First-principles data

When gaseous MoF(OH) (name: fluoro(hydroxo)molybdenum) is calculated with PBE0-D3(BJ)//ωB97X-D3(BJ) (remark: not checked against measurements; a ground state's spin is unsure), the adiabatic EA is 0.95 eV and the anion VDE is 1.62 eV.
When gaseous C2HF (name: fluoroacetylene) is calculated with CCSD(T)//ωB97X-D3(BJ) (remark: the ion is at best metastable), the adiabatic EA is -0.24 eV.